Calculated properties

PBE predicts that Li7NS2 (P-3m1) has a calculated E_gap of 1.56 eV.
PBE gives zirconium oxysulfide (Pnma) a calculated E_gap of 1.73 eV.